Computed values

Compound; Case; Functional; Remark; Result
SiCl(ads) on Si-precovered Mo(110) with an Si areal density of 16.9 × 10^14 cm⁻²; 1.12 nm² cell; rev-vdW-DF2; the surface itself rearranges; "total net Bader charge summed over the adsorbate atoms -0.04 e; ΔWF on adsorption 0.18 eV; highest-frequency harmonic mode of the adsorbate 506 cm⁻¹"
cyclic C(CH2CH3)CH2CH2CH2CH2 adsorbed on the Ru(0001) surface; -; rev-vdW-DF2; some starts fell apart, so it may be short-lived; "total net Bader charge summed over the adsorbate atoms -0.18 e; change in work function due to adsorption of one adsorbate per 1.02 nm² -1.12 eV; highest-frequency harmonic mode of the adsorbate 3021 cm⁻¹"